{"formula": "amorphous Al₂O₃ film surface with an areal OH density of 7.2/nm²", "case": "reaction OctPO3H2 → C8H18O3P* + H* (by O-H scission; OctPO3H2 = octylphosphonic acid), simulation cell cross-section 2.22 nm²", "xc": "r2SCAN+rVV10", "remark": "one patch of a glass that a learned potential made; other bonds change too; the slab has a lower form", "H–O separation at the saddle point for the bond that forms [angstrom]": 1.20, "O–Al separation at the saddle point for the bond that forms [angstrom]": 1.84, "O–H separation at the saddle point for the bond that breaks [angstrom]": 1.28, "lower bound on ν_imag of the transition state [cm⁻¹]": 723}
{"formula": "methylated a-SiO₂ slab modeling SiOCH, bearing 2.8 Si-CH₃ groups and 1.4 OH groups per nm²", "case": "reaction C5H9O2* + H* → tBuCOOH at a full inhibitor layer of pivalic acid (bound by tBuCOOH + OH* → C5H9O2* + H2O; 0.7 per nm²), simulation cell cross-section 1.45 nm²", "xc": "r2SCAN+rVV10", "remark": "one patch of a glass that a learned potential made; the saddle may be that of another motion; the slab may have a lower form", "H–O separation at the saddle point for the bond that forms [angstrom]": 2.67, "O–Si separation at the saddle point for the bond that forms [angstrom]": 3.71, "O–H separation at the saddle point for the bond that breaks [angstrom]": 0.96, "O–Si separation at the saddle point for the bond that breaks [angstrom]": 1.99, "lower bound on ν_imag of the transition state [cm⁻¹]": 146, "ZPE correction to the barrier [eV]": -0.02}